| crystal | symmetry | system | theory | calculated VBM–CBM gap [eV] |
|---|---|---|---|---|
| GaIrTiMg | F-43m | +1% [111] uniaxial strain | HSE06 | 1.61 |
| YSrF5 | P-1 | - | GW (G0W0@HSE06) | 9.86 |